We ran GGA-PBEsol on tetragonal ordered Mg0.25Zn0.25Hg0.5Te (I-42m) and found that its bulk modulus is 42 GPa.